## Fe2PtNi4 in Cm
PET-OMat-S (machine-learned potential) results
formation energy per atom: -0.08 eV per atom

## InGaAl4As6 in Pm, Zn-on-Al substitution (Zn(Al)) (site 2 of 4), 1 out of 16
HSE results
remark: doubtful: it includes the strain energy of another functional's geometry
substitution energy: 1.49 eV

## hexagonal Fe3Ge, Ni-on-Ge substitution (Ni(Ge)), 1 out of 6
GGA-PBEsol results
average DOS within approximately ±0.4 eV of the Fermi level: 0.954 states/eV per atom
degree of spin polarisation around E_F: -2.36 %
total magnetic moment per cell: 37.05 μB
largest atomic spin magnetic moment: 2.096 μB

## Sc3Zr2Co2 in C2/m
HSE results
average DOS within approximately ±0.2 eV of the Fermi level: 0.654 states/eV per atom